Calculated properties

Ti2MnFeIr2Al2 [P-4m2] was studied in DFT-LDA, where its net magnetic moment μ equals 0.10 μB per atom.